DFT results

formula	case	theory	remark	result
bare, unpassivated (-111) surface of the monoclinic polymorph of HfO2	C atom (in C9H17HfN2; bonded to H, 2 C and Hf; one of 5 alike) of the adsorbed product of the step HfCp(NMe2)3 → Hf(C5H5)(NMe2)2* + NMe2*, adsorbed at a surface density of 0.76 × 10¹⁴ per cm²	r²SCAN+rVV10	the product may have lower forms	bond length C-H 1.08 Å; shortest bond length C-C 1.41 Å; longest bond length C-C 1.42 Å; bond length C-Hf 2.53 Å; height above the adsorbate-free surface's top heavy atom 2.8 Å
bare (110)-oriented molybdenum surface	C atom (bonded to H, C and S, and to 2 Mo of the surface) of intact adsorbed thiophene, adsorbed at a surface density of 0.89 × 10¹⁴ per cm²	r²SCAN+rVV10	at best metastable, as a reacted form is lower	bond length C-H 1.10 Å; bond length C-C 1.47 Å; bond length C-S 1.86 Å; shortest bond length C-Mo (to the surface) 2.41 Å; longest bond length C-Mo (to the surface) 2.42 Å; height above the adsorbate-free surface's top heavy atom 1.9 Å